DFT results

- monoclinic Au3Al2GaSe6 in #12: PET-OMat-S (machine-learned potential) ΔE_f -0.45 eV atom⁻¹